TiCo [R-3m] | rSCAN (remark: doubtful: it includes the strain energy of another functional's geometry) | ΔE (vs. P-6m2 phase): -82.95 meV per atom